Simulation summary

Ir2Rh (P4/mmm), (110) surface, 7.6 Å film; SG4; workfunction: 5.35 eV
Ta2Te3, sheet; DFT-LDA; workfunction: 4.68 eV
AuCu4 (I4/mmm), (110) surface, 5.8 Å film; HSE; workfunction: 4.69 eV
(100) La4RuAu surface (#15), 8.3 Å film; HSE; workfunction: 2.52 eV
(100) RhNi3 surface (#139), 7.1 Å film; HSEsol (remark: doubtful); workfunction: 4.52 eV
(110) half-Heusler TiNiSb surface, 8.3 Å film; v2-sregTM; workfunction: 4.44 eV
NiCu3 (I4/mmm), (100) surface, 5.3 Å film; r²SCAN; workfunction: 4.73 eV
(11-20) IrCo2Ni surface (#187), 3.9 Å film; HSE; workfunction: 4.38 eV
Zr2Ta2MoC5 (Imm2), (010) surface, 4.5 Å film; vdW-DF3-opt1; workfunction: 3.40 eV
(001) Sr5Ca2 surface (#15), 10.6 Å film; WC; workfunction: 1.12 eV
NbMoS4 (#8), isolated sheet, 2 layers; rev-vdW-DF2; workfunction: 6.27 eV
(010) Mg2LaPt surface (#63), 5.2 Å film; HSE; workfunction: 2.74 eV